Simulation summary

* MoVS4 (No. 187), in the TaMoS4 lattice: DFT (PBE) N(E) within ~0.2 eV of EF 0.252 states/eV per atom, spin polarisation near the Fermi level -52.44 %, highest spin magnetic moment among all atomic sites 0.988 Bohr magnetons
* Ge2Mo3C3Sn2 (No. 156): rev-vdW-DF2 N(E) within ~0.2 eV of EF 0.528 states/eV per atom
* Sn4Ni3Au (No. 10): DFT (PBE) N(E) within ~0.2 eV of EF 0.498 states/eV per atom
* Pb4C3Ge (No. 156): rVV10 N(E) within ~0.2 eV of EF 0.317 states/eV per atom
* Zr2TaC3 (No. 139), in the TaZr2N3 lattice: WC N(E) within ~0.2 eV of EF 0.232 states/eV per atom
* Hf2Si3C5 (R3m): r²SCAN+rVV10 N(E) within ~0.2 eV of EF 0.245 states/eV per atom
* Zn2TlAgH6 (No. 123), under 5 GPa: DFT (r2SCAN) N(E) within ~0.2 eV of EF 0.074 states/eV per atom
* TaBiPb2O6 (No. 123): DFT (PBE) N(E) within ~0.2 eV of EF 0.174 states/eV per atom